Simulation summary

formula  space group  method  cell volume per atom [Å³/atom]
LaZrNi2  No. 123  r2SCAN  19.0
Na2CeMgSe4  No. 10  r2SCAN+rVV10  24.4